An O atom (bonded to 2 Ga and 1 Zn at 1.85 to 2.11 Å) in a-In–Ga–Zn–O with cation ratio In:Ga:Zn = 2:3:1 (defect-free, quenched sample 3) was studied in HSE06 on r2SCAN geometries (remark: such values missed their lab check; a learned potential made the glass), where its electric quadrupole coupling constant C_Q of the O-17 nucleus equals 5.22 MHz.

An O atom (bonded to 2 In and 2 Ga at 1.84 to 2.53 Å) in amorphous In-Ga oxide (In:Ga = 1:1) (defect-free, quenched sample 7) was studied in HSE06 on r2SCAN geometries (remark: such values missed their lab check; a learned potential made the glass), where its electric quadrupole coupling constant C_Q of the O-17 nucleus equals -3.79 MHz.

Within DFT (r2SCAN), an O atom (bonded to 1 Ga and 2 Zn at 1.82 to 2.00 Å) in a-GaZnO (Ga:Zn = 1:2) (defect-free, quenched sample 6) (remark: such values missed their lab check; a learned potential made the glass) is found to have an electric quadrupole coupling constant C_Q of the O-17 nucleus of 4.64 MHz and a quadrupole asymmetry parameter η of 0.57.

An O atom (bonded to 3 In and 1 Ga; 2.34 Å from the defect) at an O vacancy (charge +2; the missing O was bonded to 3 In and 1 Ga; nearest metals In at 2.1 Å, In at 2.2 Å, In at 2.6 Å, Ga at 2.6 Å and In at 3.6 Å) in a-InGaO (In:Ga = 3:1) was studied in LAK on r2SCAN geometries (remark: such values missed their lab check; a learned potential made the glass), where its electric quadrupole coupling constant C_Q of the O-17 nucleus equals 3.33 MHz.